DFT results

With r2SCAN+rVV10, we obtain for InBiSe2(0 0 1) surface [C2/m] (outermost layer a half-occupied layer of In, subsurface Se) a direction-averaged surface stress (tensile positive) of -0.6 N/m. With r2SCAN, we obtain for corundum-type V2O3(10-11) surface [R-3c] (outermost layer O, subsurface V, O and V) a direction-averaged surface stress (tensile positive) of -0.9 N/m. With r2SCAN+rVV10, we obtain for Sb2Te2S(0 1 1) surface [Pnma] (outermost layer Te, subsurface Sb) a direction-averaged surface stress (tensile positive) of 0.3 N/m. With r2SCAN, we obtain for W2C(0001) surface [P-31m] (outermost layer a half-occupied layer of C, subsurface 3 W) a direction-averaged surface stress (tensile positive) of 2.3 N/m.